Computed values

1. TaZr2TiN4 (Pmm2, no. 25): r²SCAN volume 11.1 Å3/atom
2. BaCa2P2 (P-3m1), +1.5% uniaxial strain along [11-20]: rev-vdW-DF2 elastic strain energy 1.170 meV/atom, uniaxial normal stress (compression negative) 0.810 GPa
3. SrCaHgF6 (Imm2): TASK (remark: doubtful) harmonic average of the effective mass of holes over crystal directions 3.831 m_e
4. BaCoPtP2 (I-4m2): SevenNet-l3i5 (machine-learned potential) (remark: without LO-TO splitting) maximum zone-center phonon frequency (no LO-TO splitting) 319 cm^-1
5. ScTaO4 (I-4m2): r²SCAN (remark: without LO-TO splitting) maximum zone-center phonon frequency (no LO-TO splitting) 686 cm^-1
6. In4BAs4Sb (R3m, no. 160): r²SCAN enthalpy of formation -0.04 eV atom⁻¹
7. ZnCuP2O7 (P1, no. 1): GGA-PBEsol enthalpy of formation -1.82 eV atom⁻¹
8. TiNH (F-43m, no. 216), +1.5% [001]/[110] shear strain: HSE03 (remark: without LO-TO splitting) maximum zone-center phonon frequency (no LO-TO splitting) 1197 cm^-1
9. PdCo8 (I4/mmm, no. 139), (001) in-plane biaxial strain of +3%: r2SCAN+rVV10 near-Fermi-level density of states (DOS, window half-width ≈ 0.2 eV) 0.763 states/eV per atom, DOS spin polarization near EF -63.97 %, largest on-site spin moment 2.000 μB, elastic strain energy 11.61 meV/atom, avg. in-plane stress (+ = tension) 5.070 GPa
10. Ba2Au2Sn (Immm, no. 71), (100) in-plane biaxial strain of +3%: GGA-PBEsol near-Fermi-level density of states (DOS, window half-width ≈ 0.2 eV) 0.391 states/eV per atom, avg. in-plane stress (+ = tension) 1.706 GPa
11. AuAsO4 (I-4): r²SCAN (remark: doubtful: two programs disagree under PBEsol) harmonic average of the effective mass of holes over crystal directions 3.622 m_e
12. BaRh2Sb2 (I4/mmm, no. 139): r²SCAN (remark: without LO-TO splitting) maximum zone-center phonon frequency (no LO-TO splitting) 214 cm^-1